Simulation summary

## intermetallic Y₃Mg₃Ir₂Ag [P6̄2m, #189]
r2SCAN results
states at Fermi level with spin-orbit coupling: 0.62 per eV per atom

## AlSnO(BO₃) [Pnma, #62]
r2SCAN + SOC results
valence spin splitting: 0.00 meV
valence spin splitting coefficient α: 0.00 eV Å
conduction spin splitting: 0.00 meV
conduction spin splitting coefficient α: 0.00 eV Å

## intermetallic Y₂CoRuZn [Imm2, #44]
r2SCAN results
states at the Fermi level: 0.66 per eV per atom

## SmPd2As2 [I4/mmm]
r2SCAN results
states at the Fermi level per eV per atom of its element (Sm 5d): 0.34
states at the Fermi level per eV per atom of its element (Pd 4d): 0.20
states at the Fermi level per eV per atom of its element (As 4s): 0.035
states at the Fermi level per eV per atom of its element (As 4p): 0.23

## intermetallic Rh₅PdAl₆ [Immm, #71]
r2SCAN results
width of hyperbolic range: 0.00 eV
mean interband ε2 from 800 to 2500 nm: 25

## LaRhPdSnSb [P4/nmm, #129]
r2SCAN results
magnetisation: 0.043 T
spin polarisation at Fermi level: 7 %

## intermetallic YAgIn [Pnma, #62]
r2SCAN results
unscreened plasma energy of free electrons: 3.77 eV
least unscreened plasma energy over polarisations: 3.36 eV
lowest plasmon: 11.75 eV
plasmonic quality −ε1/ε2 at 633 nm: 0.31
sunlight absorbed by an opaque piece: 44 %
daylight through a 10 nm film: 41 %

## intermetallic Ag₂Zn₃Ga [P1̄, #2]
r2SCAN results
volume: 15.5 Å³/atom